film of orthorhombic InGaN2(100) [wurtzite (11-20)] on hexagonal ZnO(11-20), fit 2 / r2SCAN+rVV10 / work of separation per unit area 3.42 J m⁻² / minimum atom–atom distance between film and substrate 1.93 Å / dipole-induced potential shift at the interface 0.595 eV
film of trigonal BaMg2Bi2(10-11) on tetragonal SnO2(100) / r2SCAN+rVV10 / work of separation per unit area 1.04 J m⁻² / minimum atom–atom distance between film and substrate 1.97 Å / dipole-induced potential shift at the interface -2.05 eV
P63/mmc AuSn(0001) on Cmcm AgCuS(001) / r2SCAN+rVV10 (remark: this method failed a lab check: work of separation) / work of separation per unit area 1.22 J m⁻²
I4/mmm Sr4P2O(101) on Fm-3m Li2Te(111) / r2SCAN+rVV10 / work of separation per unit area 0.737 J m⁻² / minimum atom–atom distance between film and substrate 2.43 Å / dipole-induced potential shift at the interface -0.455 eV
film of orthorhombic CsCuO(110) on cubic Na2S(110) / r2SCAN+rVV10 / work of separation per unit area 0.247 J m⁻² / minimum atom–atom distance between film and substrate 2.25 Å / dipole-induced potential shift at the interface -1.51 eV
film of bcc Cs(111) on hexagonal SrAgP(0001) / r2SCAN+rVV10 (remark: this method failed a lab check: work of separation) / work of separation per unit area 0.746 J m⁻²
film of A15 Nb3Te(110) on body-centered cubic W(110) / r2SCAN+rVV10 / work of separation per unit area 4.77 J m⁻² / minimum atom–atom distance between film and substrate 2.46 Å / work function of Nb3Te minus that of W -1.39 eV
film of body-centered cubic W(110) on tetragonal MnGa(101), fit 2 / r2SCAN+rVV10 / work of separation per unit area 4.12 J m⁻² / minimum atom–atom distance between film and substrate 2.59 Å / work function of W minus that of MnGa 0.367 eV
film of hexagonal WN(10-12) on cubic Co3O4(100) / r2SCAN+rVV10 (remark: this method failed a lab check: work of separation) / work of separation per unit area 5.07 J m⁻²
film of cubic BeS(110) on cubic PtP2(110) / r2SCAN+rVV10 / work of separation per unit area 0.902 J m⁻² / minimum atom–atom distance between film and substrate 2.12 Å / dipole-induced potential shift at the interface -0.163 eV
film of tetragonal NbAs(103) on tetragonal AlGaAs2(100) [zincblende (110)], fit 2 / r2SCAN+rVV10 (remark: this method failed a lab check: work of separation) / work of separation per unit area 0.947 J m⁻²
film of W5Si3-type V5Si3(100) on cubic TiN(100) / r2SCAN+rVV10 / work of separation per unit area 2.73 J m⁻² / minimum atom–atom distance between film and substrate 1.98 Å / work function of V5Si3 minus that of TiN 0.904 eV